Calculated properties

amorphous In2O3, O atom (bonded to 3 In at 2.12 to 2.21 Å), melt-quench model no. 5, without defects by HSE06 on r2SCAN geometries (remark: such values missed their lab check; a learned potential made the glass) -> C_Q(¹⁷O) -3.14 MHz
amorphous 1:4:1 indium-gallium-zinc oxide, O atom (bonded to 2 Ga and 1 Zn; 2.67 Å from the defect) at interstitial H (charge +1; as a hydroxyl; nearest metals Ga at 2.3 Å, Zn at 2.3 Å, Ga at 2.4 Å, Ga at 2.5 Å and In at 2.8 Å) by r2SCAN meta-GGA (remark: such values missed their lab check; a learned potential made the glass) -> C_Q(¹⁷O) 6.88 MHz, ηQ 0.29
hydroxylated α-cristobalite SiO2(101) (single silanols, 4.9 OH/nm²), band of the bend of OH bonded to Si (mixed with the motion of the slab's own bonds; one mode per cell) at the reacting site before the step O-HfCl3* + H → O-HfCl2* + HCl (earlier: HfCl4 binds at O-H and loses Cl as HCl), lateral cell size 1.6 nm² by r2SCAN+rVV10 (remark: such values missed their lab check in r2SCAN+rVV10; less sure, as it couples to atoms that were held) -> harmonic vibrational wavenumber ν̃ 859 cm-1
W (Im-3m), ordered alloy formed by replacing 1 out of every 16 W atoms with Bi, neutral W15Bi supercell, space group Pm-3m, uniaxial tension along [100], transverse stresses relaxed by r2SCAN meta-GGA -> transverse strain along [010] at 15% tensile strain -4.8 %, transverse strain along [010] at 17.5% tensile strain -5.7 %, transverse strain along [010] at 20% tensile strain -6.8 %
alpha-Al2O3 (R-3c), defect pair of a Ca-for-Al substitution and a Ga-for-Al substitution, charge 0, spin 1/2, about C1 symmetry, nucleus: Al with 6 O at 1.85 to 1.97 Å, 1.87 Å from the atom with the most spin by r2SCAN on HSE06 geometries -> e²qQ/h of ²⁷Al -1.63 MHz, N↑ − N↓ in the atom's Voronoi cell -0.005 electrons
an antiparallel bilayer of CdI2-type CaCl2 in AbC AcB stacking, sites lettered from the bottom, anions in capitals by HSE06 on r2SCAN+rVV10 geometries (remark: not checked against measurements) -> V_top − V_bottom (mean electrostatic potential at each layer's atoms) -64.3 mV
Al diffusion along the Σ3(111)[1-10] symmetric tilt GB in fcc Rh by DFT (PBEsol) (remark: the same calculation in r2SCAN missed its lab check) -> excess energy of Al on a substitutional site over the most favorable Al configuration there 0.00 eV, relative stability of the Al_Rh–V_Rh pair (energy above the most stable Al state there) 1.76 eV
OH-capped Si(111) with 2.6 OH per nm² swapped for Cl (one OH on every top Si before exchange), reaction OH(surface) + 1/2 Cl2(g) → Cl(surface) + 1/2 O2(g) + 1/2 H2(g), lateral cell area of 1.15 nm² by rev-vdW-DF2//r2SCAN+rVV10 (remark: r2SCAN+rVV10 missed its lab check on metals) -> mean differential reaction energy over the range from zero to this coverage 1.37 eV
pristine tetragonal W2N (001), isostructural with β-Mo2N, ordered monolayer of the thiol C4H10S (R-SH → RS* + ½ H2, R = butyl), 1-molecule cell, 5.46 molecules/nm² by rev-vdW-DF2 (remark: not checked against measurements) -> surface work function prior to functionalisation 4.23 eV
gaseous ZnCl(OEt), name: chloro(ethoxo)zinc by binary-encounter-Bethe (BEB) theory on G0W0 levels//ωB97X-D3(BJ) (remark: this method missed its lab check) -> peak electron-impact total ionization cross section (TICS) 13.5 Å²
a-HfO2 functionalized with OH at 6.7 groups/nm², Al atom (in C4H10AlO; bonded to O and C, and to 2 O of the surface) of the adsorbed product of the step O-H* + AlMe2(OiPr) → O-AlMe(OiPr)* + CH4, areal coverage of 0.84 per square nanometer by r2SCAN+rVV10 (remark: one small patch, and a learned potential made the glass; the product may have lower forms) -> aluminum–oxygen bond length 1.82 Å, aluminum–carbon bond length 1.95 Å, length of the shortest bond from aluminum to surface oxygen 1.73 Å, longest Al–O bond length to the surface 1.84 Å, perpendicular height above the outermost heavy atom of the adsorbate-free substrate -0.3 Å
SiH2Cl2 adsorbate on a tetragonal WSi2(112) slab with Si termination and a pre-existing Si adlayer of 14.5 atoms/nm², simulation cell of 1.24 nm² in the surface plane by rev-vdW-DF2 (remark: the surface itself rearranges; the layer rearranges into a lower form than its reference; an adsorbed state may be short-lived; the search may have missed a lower arrangement of the layer) -> maximum Cl-Si bond length within the adsorbate 2.06 Å, maximum Si-H bond length within the adsorbate 1.49 Å
the reaction SiIOCH(CH2N(CH3)2)(CH3)* → dmap* + SiI* on Ni/Si-terminated NiSi(010) (axes b < a < c), dmap: 1-dimethylamino-2-propoxide by optB88-vdW//rev-vdW-DF2 (remark: the same calculation in rev-vdW-DF2 missed its lab check; the saddle has no imaginary mode on a rigid slab) -> energy barrier for the surface reaction from the adsorbed initial state 0.11 eV
amorphous 5:1:3 indium-gallium-zinc oxide, Ga atom (bonded to 4 O; 3.37 Å from the defect) at an O vacancy holding one H (charge +1; as H on metal; the missing O was bonded to 3 In and 1 Zn; nearest metals Zn at 1.9 Å, In at 2.1 Å, In at 2.2 Å, In at 2.8 Å and Zn at 3.0 Å) by LAK on r2SCAN geometries (remark: such values missed their lab check; a learned potential made the glass) -> NQCC C_Q for Ga-71 -19.3 MHz
gas-phase proton-transfer reaction In(CH3)Cl2 + HCl → InCl3 + CH4 by transition-state theory with Eckart tunneling on ωB97M-V//ωB97X-D3(BJ) (remark: this method missed its lab check on rates) -> log10 k at 100 °C (high-pressure limit, k in cm³ molecule⁻¹ s⁻¹) -21.5, log10 k at 200 °C (high-pressure limit, k in cm³ molecule⁻¹ s⁻¹) -19.9, log10 k at 300 °C (high-pressure limit, k in cm³ molecule⁻¹ s⁻¹) -18.7, log10 k at 400 °C (high-pressure limit, k in cm³ molecule⁻¹ s⁻¹) -17.9
B4 ZnO, defect pair of an Ag-for-Zn substitution and a N-for-O substitution, charge +2, spin 1, about Cs symmetry, nucleus: O with 3 Zn at 1.92 to 1.94 Å and 1 Ag at 2.25 Å, 3.24 Å from the atom with the most spin, mean of 2 alike by HSE06 hybrid DFT -> p-projected spin magnetization within the atom's PAW sphere 0.028 electrons